{"compound": "Ag1 La1 O6 Ti2", "space_group": "Pc", "method": "r2SCANh", "magnetic moment [μB/atom]": 0.00}
{"compound": "As1 Li1 Se2", "space_group": "Pm", "method": "r2SCAN+rVV10", "magnetic moment [μB/atom]": 0.00}
{"compound": "Mg2ZrIr", "space_group": "Fm-3m", "method": "DFT (r2SCAN)", "magnetic moment [μB/atom]": 0.00}
{"compound": "As1 Be1 Ga1 Te1", "space_group": "P3m1", "method": "HSEsol", "magnetic moment [μB/atom]": 0.00}
{"compound": "Ag1 Co1 Ni1 O4", "space_group": "Pmn21", "method": "HSEsol", "magnetic moment [μB/atom]": 0.00}
{"compound": "Nb4 Ni1 Zr4", "space_group": "Cmc21", "method": "DFT (r2SCAN)", "magnetic moment [μB/atom]": 0.00}
{"compound": "KPbSb", "space_group": "Pnma", "method": "DFT (r2SCAN)", "magnetic moment [μB/atom]": 0.00}
{"compound": "As2 Sc3 Te1", "space_group": "P-3m1", "method": "r2SCAN+rVV10", "magnetic moment [μB/atom]": 0.00}
{"compound": "Al1 Fe3 Sc2", "space_group": "R-3m", "method": "revTPSS", "magnetic moment [μB/atom]": 0.62}
{"compound": "ytterbium vanadate", "space_group": "I41/amd", "method": "DFT (r2SCAN)", "remark": "the magnetic order is undecided", "magnetic moment [μB/atom]": 0.00}
{"compound": "P1 Si8 Zn1", "space_group": "P-3m1", "method": "DFT (r2SCAN)", "magnetic moment [μB/atom]": 0.00}
{"compound": "F1 H2 K1 Zn1", "space_group": "Pnma", "method": "DFT (r2SCAN)", "magnetic moment [μB/atom]": 0.00}
{"compound": "Cs2 Ga1 Lu1 O4", "space_group": "P1", "method": "r2SCANh", "magnetic moment [μB/atom]": 0.00}
{"compound": "Mo1 Se1 Te1", "space_group": "R3m", "method": "vdW-DF-cx", "magnetic moment [μB/atom]": 0.00}
{"compound": "As2 Cs5 Ge1 Sb1", "space_group": "Pnma", "method": "hybrid DFT (HSE06)", "magnetic moment [μB/atom]": 0.00}
{"compound": "PbBiO2Cl", "space_group": "Pnma", "method": "r2SCAN+rVV10", "magnetic moment [μB/atom]": 0.00}